1. amorphous In-Ga-Zn oxide (In:Ga:Zn = 2:1:3), O atom (neighbours Zn at 1.92 Å (which has 4 O), In at 2.04 Å (5 O), In at 2.06 Å (6 O)), defect-free, quenched sample 1, 1 eV broadening, energy scale calibrated to ZnO's measured peak: r2SCAN with a full core hole (remark: such values missed their lab check; a learned potential made the glass) onset of the O K-edge absorption (where the cross-section reaches 0.25 Mb) 531.29 eV, centroid of the O K-edge absorption (over 528 to 548 eV) 538.52 eV, peak energy of the O K-edge absorption (1st of 3 peaks) 534.6 eV, peak energy of the O K-edge absorption (2nd of 3 peaks) 536.7 eV, peak energy of the O K-edge absorption (3rd of 3 peaks) 538.8 eV
2. β-Si3N4(0001) with 6.0 NH2 and 6.0 NH per nm², band of the scissor of NH2 bonded to Si (one mode per cell) at the reacting site before the step N-H* + SiHCl3 → N-SiHCl2* + HCl, 1.5 nm² cell: GGA-PBEsol (remark: such values missed their lab check in r2SCAN+rVV10) harmonic wavenumber 1442 cm-1
3. C interstitial near the interface of SiO2 on the (0001) and (000-1) faces of 4H-SiC, model 3, 0.9 Å into the amorphous SiO2 from interface 1, the Si face, (0001), of 4H-SiC against SiO2, bonded to 1 C + 1 H at charge +2, bonded to 1 C + 1 H + 1 Si at charge -2: HSE (remark: one site in one model; the defect moves or rebonds away from this site) net spin moment (charge state 0) 0.00 μB, length of the C atom's shortest bond, to C (charge state 0) 1.230 Å, intrinsic atomic orbital (IAO) charge of the C atom (charge state 0) -0.33 e
4. gas-phase protolysis Cu(hfac)(vtms) + N2H4 → Cu(NH2NH)(vtms) + Hhfac, Hhfac: hexafluoroacetylacetone (enol), hfac: hexafluoroacetylacetonate, vtms: vinyltrimethylsilane, SiC5H12: PW6B95-D3(BJ)//ωB97X-D3(BJ) (remark: the same calculation in ωB97M-V missed its lab check on transition metals' reaction enthalpies) reaction enthalpy at 298 K 160.0 kJ/mol
5. H:Si0.5Ge0.5(100)-2×1 (two H per dimer, one on each atom), reaction Si-H* + InMe3 → Si-InMe2* + CH4 (ligand exchange on a hydrogen-ended surface), 1.22 nm² cell: HSE06-D3(BJ)//r2SCAN+rVV10 (remark: not checked against measurements; one random arrangement of the alloy) activation barrier (from the adsorbed state) 1.08 eV, transition-state energy (relative to the separated reactants) 0.42 eV, reverse barrier (from the adsorbed products) 2.02 eV, overall barrier (largest rise from any state to a later one, desorption included) 1.08 eV
6. aqueous cleavage of the B-O bond of BF2-OSi(OH)3 (a cluster model of borosilicate glass) by F⁻ with NH4⁺, 3 further explicit waters, etchant at 1 mol/L, its parts already together, associative path: ωB97M-V/C-PCM//B3LYP-D4 (remark: this method missed its lab check; no saddle was found, so a constrained structure stands in for it; in ωB97M-V/SMD it lies below a neighboring minimum, so is no barrier from that side) Gibbs energy of the first transition state relative to the separated reactants (B-O forms and 2 H transfers, 25 °C) 6.1 kJ/mol
7. gaseous SiCl2Br2, name: dibromodichlorosilane: G0W0@ωB97X-D3(BJ)//ωB97X-D3(BJ) (remark: not checked against measurements) binding energy of occupied level 10 (counted from the highest, with levels of like energy grouped) 24.8 eV, binding energy of occupied level 11 (counted from the highest, with levels of like energy grouped) 25.7 eV, binding energy of occupied level 12 (counted from the highest, with levels of like energy grouped) 26.8 eV
8. diamond-cubic Ge (space group Fd-3m), Sr on Ge's site, charge -2, Sr relaxed off the site, like an interstitial beside a vacancy, no free-carrier scattering, 1e20 defects/cm³: HSE06 (partly with r2SCAN force constants) + T-matrix and Boltzmann transport (remark: the same calculation in r2SCAN missed its lab check on dopants that give free carriers; from a small supercell, whose images affect the defect strongly; rough, as an atom is too loosely held to be harmonic) mean phonon-defect scattering rate (0.5 THz) 1.2 ns⁻¹, mean phonon-defect scattering rate (1 THz) 12 ns⁻¹, mean phonon-defect scattering rate (1.5 THz) 63 ns⁻¹, mean phonon-defect scattering rate (2 THz) 140 ns⁻¹, mean phonon-defect scattering rate (3 THz) 110 ns⁻¹, mean phonon-defect scattering rate (4 THz) 57 ns⁻¹
9. a-Ga2O3, O atom (neighbours Ga at 1.87 Å (which has 4 O), Ga at 1.94 Å (6 O), Ga at 1.94 Å (3 O); 2.71 Å from the defect) at interstitial H (charge -1; as H on metal; nearest metals Ga at 1.5 Å, Ga at 2.6 Å, Ga at 3.4 Å, Ga at 3.4 Å and Ga at 3.5 Å): r²SCAN (remark: not checked against measurements; a learned potential made the glass; usually not the lowest form at this charge; without the cell's charged background, about 0.2 eV higher per unit of positive charge; with the core hole its sign may differ) initial-state O 1s binding-energy shift (relative to its element's mean in the defect-free film) 0.01 eV, initial-state O 1s binding-energy shift (relative to the same atom without the defect) -0.54 eV
10. amorphous In-Ga-Zn-O (In:Ga:Zn = 1:2:1), O vacancy holding one H (charge 0; as H on metal; the missing O was bonded to 2 Ga and 1 Zn; nearest metals Ga at 1.7 Å, Ga at 1.9 Å, Zn at 2.6 Å, Ga at 3.0 Å and Ga at 3.2 Å): LAK on r2SCAN geometries (remark: not checked against measurements; a learned potential made the glass; it may ionize in a larger cell; this form is never the stable one in HSE06) standard deviation of the whole ESR pattern from In, Ga and H hyperfine splittings 151.3 mT, standard deviation of the whole ESR pattern from In, Ga and H hyperfine splittings (without the nucleus that adds most) 29.6 mT, participation ratio of the spin (as a share of a cell of about 170 atoms) 0.033
11. pristine Mo(110) slab, band of the rock of NH2 bonded to Mo and N (mixed with the twist of NH2 bonded to Mo and N; bend of NH bonded to two Mo and N; one mode per cell) at the reacting site after the step N2H4 → NHNH2* + H* (N2H4 dissociates at a bond to H), 1.1 nm² cell: r2SCAN+rVV10 (remark: the product may have lower forms) share of the named motion in the band 60 %
12. bixbyite In2O3, complex of In-site Zn and In-site Zr (Zn_In–Zr_In), in its lowest form at each charge: DD-r2SCAN (remark: the supercell may bias an open shell's anisotropy; not checked against measurements) slope of the formation energy with tensile biaxial strain in the (001) plane (charge +1, Fermi level at the valence band top, minimum over orientations) 7 meV/%, slope of the formation energy with tensile biaxial strain in the (001) plane (charge +1, Fermi level at the valence band top, maximum over orientations) 60 meV/%, slope of the formation energy with tensile strain under uniaxial stress along [110] (charge +1, Fermi level at the valence band top, minimum over orientations) 0 meV/%, slope of the formation energy with tensile strain under uniaxial stress along [110] (charge +1, Fermi level at the valence band top, maximum over orientations) 28 meV/%